Simulation summary

With DFT-r2SCAN, we obtain for Mg segregated to the Σ3 (112)[1$\bar{1}$0] coherent twin STGB in body-centred cubic W (substitutional at W site, 8.13 solute atoms/nm²) a shortest magnesium-tungsten distance of 2.74 Å, a smallest distance between two Mg atoms of 2.74 Å, a QTAIM (Bader) atomic charge of the Mg solute of 1.56 e and an expansion normal to the boundary relative to the clean boundary of 0.06 Å.